formula, symmetry, case, method, remark, result
triclinic AsSSn, "P-1, triclinic", -, rev-vdW-DF2, -, calculated VBM–CBM gap 0.27 eV
monoclinic TiV5, "P2/m, monoclinic", -, HSE, -, volume 13.7 A^3/atom
monoclinic Sb5Ti10V, "C2, monoclinic", "Vac_Ti[0] (6-fold site), vs. pure elements, 32 atoms/cell", MACE-MPA-0 (machine-learned potential), -, formation energy 1.22 eV
rhombohedral ordered GaP0.25Sb0.75, "R3m, rhombohedral", "Sn_Ga (site 1 of 4), sublattice concentration 1/16", r²SCAN, -, energy of substitution 1.18 eV
Pb2Sn2HgS5, Cm, -, r²SCAN, -, enthalpy of formation -0.49 eV atom⁻¹
monoclinic Ca5Pt2 (001) surface, "C2/c, monoclinic", slab thickness = 3.7 Å, r²SCAN, -, calculated VBM–CBM gap 0.00 eV
trigonal MgS3Sr2 (10-10) surface, "P-3m1, trigonal", slab thickness = 14.0 Å, HISS, -, calculated minimum direct band gap 3.029 eV
monoclinic AlGaSSe2 (010) surface, "Cc, monoclinic", slab thickness = 5.7 Å, PBEsol+D3(BJ), -, ionisation energy 5.74 eV
CoPtCu, P4mm, -, GGA-PBEsol, -, magnetization M 0.62 μ_B/atom
trigonal As2CoO6 (11-20) surface, "P-31m, trigonal", slab thickness = 9.6 Å, LDA+U, not the ground state, magnetization M 0.33 μ_B/atom
MoSi2-type AlAu2 (101) surface, -, slab thickness = 15.6 Å, GGA-PBEsol, -, surface formation energy 1.38 J/m²
orthorhombic Ba3O4Pb, "Amm2, orthorhombic", -, rSCAN, -, effective mass of electrons 0.85 m₀
BaPt2Zn4, P42/mnm, "Pd substituting for Pt, 1 in 8", GGA-PBEsol, -, mean density of states in a window of roughly ±0.4 eV centred on EF 0.298 states/eV per atom
beta-O4SiSr2, "P21/c, monoclinic", "Re_Sr (17-fold site), sublattice concentration 1/16", HSE, -, calculated largest energy gap near the Fermi level 2.351 eV; calculated energy gap between occupied and unoccupied states 2.351 eV; net spin magnetization integrated over the cell 3 μB
tetragonal NbPt5V4 (110) surface, "P4/mmm, tetragonal", slab thickness = 7.6 Å, HSE, -, WF 4.73 eV
monoclinic Hf6N5, "C2/m, monoclinic", "Hf_i[0], periodic cell with 33 atoms", HSE, -, mean density of states in a window of roughly ±0.4 eV centred on EF 0.297 states/eV per atom
cubic AlNbV2, "Fm-3m, cubic", -, r²SCAN, -, largest atomic spin magnetic moment 2.066 μB
monoclinic ordered Cd0.6Zn0.4S (100) surface, "C2, monoclinic", slab thickness = 13.4 Å, PET-OMat-S+D3(BJ) (machine-learned potential), -, surface formation energy 0.97 J/m²
rhombohedral Al5As4In2P3, "R3m, rhombohedral", "Si_P (next to 4 Al), sublattice concentration 1/9", HSE12, doubtful, net spin magnetization integrated over the cell 1 μB
tetragonal Be2P2Sr, "I4/mmm, tetragonal", -, PET-MAD-S 1.6+D3(BJ) (machine-learned potential), -, softest optical mode frequency at q = 0 (negative if unstable) 128.0 cm⁻¹
monoclinic Fr4HgP2, "C2/m, monoclinic", -, GGA-PBEsol, doubtful: it relaxed to a cell whose proportions differ from the given one's by over 8%, calculated VBM–CBM gap 0.32 eV
orthorhombic MgPtSc (001) surface, "Pnma, orthorhombic", slab thickness = 16.5 Å, LDA, doubtful: it includes the strain energy of another functional's geometry, surface formation energy 1.36 J/m²
Pd4Te, P-421c, -, GGA-PBEsol, -, softest optical mode frequency at q = 0 (negative if unstable) 50.81 cm⁻¹
rhombohedral HfInSe2, "R3m, rhombohedral", "V_Se[0] (site 1 of 2), vs. pure elements, 28 atoms/cell", PET-OMAD-S (machine-learned potential), -, formation energy 3.51 eV